Calculated properties

Within HSE06 on r2SCAN geometries, an In atom (bonded to 5 O at 2.07 to 2.20 Å) in low-density amorphous InGaZnO4 (5.24 g/cm³) (non-defective cell, melt-quench realization 7) (remark: such values missed their lab check, which had only other elements; a learned potential made the glass) is found to have an indium-115 quadrupolar coupling C_Q of -91 MHz.